Computed values

Compound	Space group	Method	Result
HfTi4N6	Cmcm	DFT (r2SCAN)	Fermi-level DOS including spin-orbit effects 0.33 per eV per atom; cohesive energy with SOC 6.68 eV/atom
Cu₃Pb₂B₄O₁₁	P2/c, #13	r2SCAN+U	absolute value of the spin moment μS at the Cu site (SOC included) 0.70 μB; net spin moment with SOC 1.00 μB per formula unit
ordered SrTe₀.₅Se₀.₅	R3̄m, #166	r2SCAN+rVV10	Te 5s PDOS per atom integrated over occupied states 1.8; occupied Te 5s band center relative to the valence band maximum -9.65 eV; Te 5p PDOS per atom integrated over occupied states 5.4; occupied Te 5p band center relative to the valence band maximum -1.20 eV; Se 4p PDOS per atom integrated over occupied states 5.4; occupied Se 4p band center relative to the valence band maximum -1.71 eV
Pt₂PdCoLa₈	P2/m, #10	DFT (r2SCAN)	absolute value of the spin moment μS at the Co site (SOC included) 0.21 μB; net spin moment with SOC 0.64 μB per formula unit
Ru₄V₃Mg	P4/mmm, #123	DFT (r2SCAN)	plasma energy 3.47 eV; square root of the mean-square Fermi velocity 3.15 ×10⁵ m/s; figure of merit ρ0λ 16.0 ×10⁻¹⁶ Ω m²; smallest principal plasma frequency 1.38 eV; ħω_p (max) 4.14 eV; product of bulk resistivity and mean free path (ρ0λ) along the optimal axis 11.2 ×10⁻¹⁶ Ω m²
inverse spinel TiMg₂O₄	Imma, #74	hybrid DFT (HSE06)	computed smallest valence-to-conduction band separation at the same k-point 4.40 eV; computed electronic band gap Eg with SOC included 4.36 eV
MgXe2	P4/nmm	r2SCAN+rVV10	closest Mg–Mg contact distance 3.07 angstrom; closest Xe–Xe contact distance 3.94 angstrom
ZrNp₃Na₃S₈	R3̄m, #166	DFT (r2SCAN)	net magnetization 0.80 μB/atom
TlSH	Cmcm	DFT (r2SCAN)	energy above hull (E_hull) 16 meV per atom; cohesion energy 2.75 eV/atom; ρ 5.90 g cm⁻³; SOC-corrected formation energy -0.243 eV/atom
SnCd₃S₂F₆	C2/m, #12	DFT (r2SCAN)	out-of-plane hole effective mass (⊥ ab) 0.92 m₀; mh* (∥ b) 15 m₀; a-axis hole effective mass 20 m₀
CuSbOSe	Aem2, #39	DFT (r2SCAN)	principal component of the electric field gradient at the copper site -2.91 ×10²¹ V/m²; η of the EFG at Cu 0.89; absolute value of the nuclear quadrupole coupling constant of copper 15.5 MHz; highest ν_NQR(Cu) 8.70 MHz; principal component of the electric field gradient at the antimony site -20.8 ×10²¹ V/m²; η of the EFG at Sb 0.23
VGaLiO₄	C2/m, #12	r2SCAN+U	mean Bader atomic volume of lithium 3.2 Å3; mean Bader atomic volume of gallium 7.0 Å3; mean Bader atomic volume of vanadium 6.8 Å3; mean Bader atomic volume of oxygen 13.5 Å3